Simulation summary

We ran HISS on Al replacing In, plus added H, near the interface of an amorphous Al2O3 layer on amorphous In3GaZn2O8 (0.1 Å into the amorphous Al2O3 from interface 1) (remark: one site in one model; a metastable level in HSE06; the glass itself may hold the carrier; includes a wider rearrangement of the stack; its depth differs with its charge; the same calculation in HSE06 missed its lab check) and found that its (+2/+1) charge transition level above the VBM of amorphous In3GaZn2O8 is 0.84 eV.
When extra H atom at an interstitial site near the amorphous HfO2/amorphous In3GaZn2O8 interface (3.0 Å into the amorphous In3GaZn2O8 from interface 1, bonded to 1 O at charge +1, bonded to 1 Hf + 1 Zn at charge -1) is calculated with TASK (remark: one site in one model; a metastable level in HSE06; the glass itself may hold the carrier; its depth differs with its charge; the same calculation in HSE06 missed its lab check), the (0/-1) charge transition level above the VBM of amorphous In3GaZn2O8 is 0.03 eV.